Simulation summary

According to DFT-r2SCAN, MoSeTe (space group R3m) has a harmonic average of the effective mass of holes over crystal directions of 0.966 m_e.